Computed values

Task: estimate the rev-vdW-DF2//r2SCAN+rVV10 result for the reaction HF(g) → F(surface) + 1/2 H2(g) on (010) surface of NiSi (indexed in Pnma with b as the shortest axis), initially clean, following adsorption of 0.9 fluorine atoms per nm² (1.13 nm² cell) (remark: not checked against measurements; a rebuilt layer, which a real surface needn't reach; the starting surface has a lower form).
Answer: mean reaction energy (from zero up to this coverage) -1.69 eV

Q: What does rev-vdW-DF2//r2SCAN+rVV10 give for the reaction NH2(surface) + HBr(g) → Br(surface) + NH3(g) on β-Si3N4(0001) with 6.0 NH2 and 6.0 NH per nm², after Br-for-NH2 exchange at 0.7 per nm² (1.50 nm² cell) (remark: not checked against measurements)?
A: The mean reaction energy (from zero up to this coverage) is -0.39 eV.

Q: What does r2SCAN+rVV10 give for the reaction HCl(g) → Cl(surface) + 1/2 H2(g) on initially unpassivated RuAl(110) with chlorine adsorbed to an areal density of 8.0 atoms/nm² (1.00 nm² cell) (remark: this method missed its lab check; r2SCAN+rVV10's magnetism here may be an artefact)?
A: The mean reaction energy (from zero up to this coverage) is -1.53 eV.

Q: What does r2SCAN+rVV10 give for the reaction HCl(g) → HCl(surface, split or whole) on HCl/wz-ZnO(10-10) adsorption system (4.5 molecules nm⁻², initially bare surface) (1.34 nm² cell) (remark: not checked against measurements)?
A: The mean reaction energy (from zero up to this coverage) is -2.27 eV and the mean reaction energy (from 3.0 per nm² up to this coverage) is -2.18 eV.

Q: What does RPBE//r2SCAN+rVV10 give for the reaction HF(g) → HF(surface, split or whole) on rearranged bare β-Ga2O3(010) after HF adsorption to a coverage of 2.9 nm⁻² (1.37 nm² cell) (remark: not checked against measurements; a rebuilt layer, which a real surface needn't reach)?
A: The mean reaction energy (from zero up to this coverage) is -1.46 eV and the mean reaction energy (from 0.7 per nm² up to this coverage) is -1.42 eV.

Task: estimate the r2SCAN+rVV10 result for the reaction O(surface) + H2S(g) → S(surface) + H2O(g) on originally bare a-HfO2 slab with 10.0 S atoms/nm² substituted on O sites (1.20 nm² cell) (remark: not checked against measurements; a rebuilt layer, which a real surface needn't reach; one patch of a glass that a learned potential made; the slab may be too thin).
Answer: mean reaction energy (from zero up to this coverage) 0.53 eV and mean reaction energy (from 7.5 per nm² up to this coverage) 0.97 eV

Q: What does rev-vdW-DF2//r2SCAN+rVV10 give for the reaction O(g) → O(surface) on hydrogen-terminated (100) surface of Si0.5Ge0.5 in the 2×1 reconstruction, each dimer atom singly capped, following adsorption of 1.6 oxygen atoms per square nanometer (1.23 nm² cell) (remark: r2SCAN+rVV10 missed its lab check on metals; a rebuilt layer, which a real surface needn't reach; one random arrangement of the alloy)?
A: The mean reaction energy (from zero up to this coverage) is -6.58 eV.

Task: estimate the RPBE//r2SCAN+rVV10 result for the reaction 1/2 Cl2(g) → Cl(surface) on aluminum (110) surface, bare before adsorption, with 6.7 × 10¹⁴ Cl atoms/cm² adsorbed (0.90 nm² cell) (remark: r2SCAN+rVV10 missed its lab check).
Answer: mean reaction energy (from zero up to this coverage) -2.01 eV and mean reaction energy (from 4.4 per nm² up to this coverage) -1.91 eV

Q: What does r2SCAN+rVV10 give for the reaction 1/2 H2(g) → H(surface) on ruthenium (0001) surface, bare before adsorption, with 1.3 × 10¹⁴ H atoms/cm² adsorbed (0.76 nm² cell) (remark: this method missed its lab check)?
A: The mean reaction energy (from zero up to this coverage) is -0.71 eV.

Q: What does r2SCAN+rVV10 give for the reaction H2S(g) → S(surface) + H2(g) on iridium (111) surface, bare before adsorption, with 3.9 × 10¹⁴ S atoms/cm² adsorbed (0.76 nm² cell) (remark: this method missed its lab check)?
A: The mean reaction energy (from zero up to this coverage) is -2.45 eV.

Task: estimate the HSE06//r2SCAN+rVV10 result for the reaction H(surface) + 1/2 Br2(g) → Br(surface) + 1/2 H2(g) on mixed H/Br-terminated Si(110), made from the one-H-per-top-Si-atom surface by replacing 7.2 H per nm² with Br (1.25 nm² cell) (remark: r2SCAN+rVV10 missed its lab check on metals; a rebuilt layer, which a real surface needn't reach).
Answer: mean reaction energy (from zero up to this coverage) -1.03 eV

Q: What does rev-vdW-DF2//r2SCAN+rVV10 give for the reaction H(surface) + HF(g) → F(surface) + H2(g) on 4H-SiC(0001), with one H on each top Si atom, after replacing 1.0 H per nm² by F (0.98 nm² cell) (remark: r2SCAN+rVV10 missed its lab check on metals; on the hexagonally stacked one of this polytype's two terraces)?
A: The mean reaction energy (from zero up to this coverage) is -1.29 eV.

Task: estimate the RPBE//r2SCAN+rVV10 result for the reaction O(surface) + 1/2 S2(g) → S(surface) + 1/2 O2(g) on initially bare anatase TiO2(101), after replacing 5.2 O per nm² by S (1.16 nm² cell) (remark: not checked against measurements).
Answer: mean reaction energy (from zero up to this coverage) 1.99 eV

Q: What does rev-vdW-DF2//r2SCAN+rVV10 give for the reaction Cl(g) → Cl(surface) on initially unpassivated TiN(100) with chlorine adsorbed to an areal density of 11.2 atoms/nm² (0.71 nm² cell) (remark: not checked against measurements; a rebuilt layer, which a real surface needn't reach)?
A: The mean reaction energy (from zero up to this coverage) is -3.20 eV.

Task: estimate the rev-vdW-DF2//r2SCAN+rVV10 result for the reaction 1/2 Cl2(g) → Cl(surface) on initially unpassivated AlN(10-10) with chlorine adsorbed to an areal density of 13.0 atoms/nm² (0.93 nm² cell) (remark: not checked against measurements; a rebuilt layer, which a real surface needn't reach).
Answer: mean reaction energy (from zero up to this coverage) -1.18 eV and mean reaction energy (from 8.6 per nm² up to this coverage) -0.49 eV

Task: estimate the rev-vdW-DF2//r2SCAN+rVV10 result for the reaction 1/2 F2(g) → F(surface) on Ge(100)-p(2×2) + 9.4 F/nm², adsorbed on the bare buckled-dimer surface (1.28 nm² cell) (remark: r2SCAN+rVV10 missed its lab check on metals; a rebuilt layer, which a real surface needn't reach).
Answer: mean reaction energy (from zero up to this coverage) -3.37 eV and mean reaction energy (from 7.8 per nm² up to this coverage) -3.11 eV

Q: What does r2SCAN+rVV10 give for the reaction NH3(g) → N(surface) + 3/2 H2(g) on copper (100) surface, bare before adsorption, with 7.9 × 10¹⁴ N atoms/cm² adsorbed (1.01 nm² cell) (remark: this method missed its lab check)?
A: The mean reaction energy (from zero up to this coverage) is 1.05 eV.

Q: What does RPBE//r2SCAN+rVV10 give for the reaction S(surface) + O2(g) → 2 O(surface) + 1/2 S2(g) on monolayer MoS2 with 0.7 S atoms per nm² each replaced by 2 O (1.40 nm² cell) (remark: not checked against measurements)?
A: The mean reaction energy (from zero up to this coverage) is -0.96 eV.

Q: What does HSE06//r2SCAN+rVV10 give for the reaction OH(surface) + HCl(g) → Cl(surface) + H2O(g) on rearranged hydroxylated hexagonal La2O3(0001) surface with OH groups, after substitution of Cl for 0.8 OH per nm² (1.20 nm² cell) (remark: not checked against measurements)?
A: The mean reaction energy (from zero up to this coverage) is -1.39 eV.

Q: What does r2SCAN+rVV10 give for the reaction O(surface) + Cl2(g) → 2 Cl(surface) + 1/2 O2(g) on amorphous Al2O3 with 2.7 oxygen atoms per nm² of its clean surface exchanged for chlorine at 2 Cl per O (1.11 nm² cell) (remark: not checked against measurements; a rebuilt layer, which a real surface needn't reach; one patch of a glass that a learned potential made)?
A: The mean reaction energy (from zero up to this coverage) is -0.99 eV.

Task: estimate the rev-vdW-DF2//r2SCAN+rVV10 result for the reaction Br(g) → Br(surface) on platinum (111) surface, bare before adsorption, with 5.0 × 10¹⁴ Br atoms/cm² adsorbed (0.80 nm² cell) (remark: r2SCAN+rVV10 missed its lab check; r2SCAN+rVV10's magnetism here may be an artefact).
Answer: mean reaction energy (from zero up to this coverage) -2.65 eV

Q: What does rev-vdW-DF2//r2SCAN+rVV10 give for the reaction H2S(g) → S(surface) + H2(g) on initially bare Mo(110), after adsorbing 10.7 S per nm² (0.84 nm² cell) (remark: r2SCAN+rVV10 missed its lab check)?
A: The mean reaction energy (from zero up to this coverage) is -2.34 eV.

Task: estimate the r2SCAN+rVV10 result for the reaction HBr(g) → HBr(surface, split or whole) on initially clean monoclinic ZrO2(-111) with 10.5 HBr per nm² adsorbed (1.33 nm² cell) (remark: not checked against measurements; a rebuilt layer, which a real surface needn't reach).
Answer: mean reaction energy (from zero up to this coverage) -0.98 eV and mean reaction energy (from 6.8 per nm² up to this coverage) -0.10 eV

Q: What does RPBE//r2SCAN+rVV10 give for the reaction HI(g) → I(surface) + 1/2 H2(g) on silver (111) surface, bare before adsorption, with 6.9 × 10¹⁴ I atoms/cm² adsorbed (0.86 nm² cell) (remark: r2SCAN+rVV10 missed its lab check; a rebuilt layer, which a real surface needn't reach)?
A: The mean reaction energy (from zero up to this coverage) is -0.61 eV.